Calculated properties

In1 Mg1 Ni2 [P4/mmm] | DFT-r2SCAN | lightness in the CIE L*a*b* color space 72 | CIELAB red-green coordinate a* 1 | b* value 10 | chroma in the CIE L*a*b* colour space 10